DFT results

Cu5Zn6 [Immm] / DFT-r2SCAN / N_3d(E_F) of Cu in states/(eV·Cu atom) 0.082 / N_3d(E_F) of Zn in states/(eV·Zn atom) 0.007
Sr5Ni2Sb [I4/mcm] / DFT-r2SCAN / N_4d(E_F) of Sr in states/(eV·Sr atom) 0.52 / N_3d(E_F) of Ni in states/(eV·Ni atom) 0.43 / N_5s(E_F) of Sb in states/(eV·Sb atom) 0.025 / N_5p(E_F) of Sb in states/(eV·Sb atom) 0.40
SrPdPt2Ga4 [R-3m] / DFT-r2SCAN / N_4d(E_F) of Sr in states/(eV·Sr atom) 0.25 / N_4d(E_F) of Pd in states/(eV·Pd atom) 0.20 / N_5d(E_F) of Pt in states/(eV·Pt atom) 0.23 / N_4s(E_F) of Ga in states/(eV·Ga atom) 0.056 / N_4p(E_F) of Ga in states/(eV·Ga atom) 0.24
La3RuSn [Pm] / DFT-r2SCAN / N_5d(E_F) of La in states/(eV·La atom) 0.70 / N_4f(E_F) of La in states/(eV·La atom) 0.075 / N_4d(E_F) of Ru in states/(eV·Ru atom) 0.25 / N_5s(E_F) of Sn in states/(eV·Sn atom) 0.013 / N_5p(E_F) of Sn in states/(eV·Sn atom) 0.20
Ti4VN5 [C2/m] / DFT-r2SCAN / N_3d(E_F) of Ti in states/(eV·Ti atom) 0.58 / N_3d(E_F) of V in states/(eV·V atom) 0.66 / N_2p(E_F) of N in states/(eV·N atom) 0.092
Ca3AuSi3 [C2/m] / DFT-r2SCAN / N_3d(E_F) of Ca in states/(eV·Ca atom) 0.19 / N_5d(E_F) of Au in states/(eV·Au atom) 0.071 / N_3p(E_F) of Si in states/(eV·Si atom) 0.24
BaGa2Sn [Pnma] / DFT-r2SCAN / N_5d(E_F) of Ba in states/(eV·Ba atom) 0.29 / N_4s(E_F) of Ga in states/(eV·Ga atom) 0.042 / N_4p(E_F) of Ga in states/(eV·Ga atom) 0.21 / N_5s(E_F) of Sn in states/(eV·Sn atom) 0.078 / N_5p(E_F) of Sn in states/(eV·Sn atom) 0.18
Ca3Ag(CO3)4 [C2] / DFT-r2SCAN / N_4d(E_F) of Ag in states/(eV·Ag atom) 0.59 / N_3d(E_F) of Ca in states/(eV·Ca atom) 0.011 / N_2p(E_F) of C in states/(eV·C atom) 0.001 / N_2p(E_F) of O in states/(eV·O atom) 0.20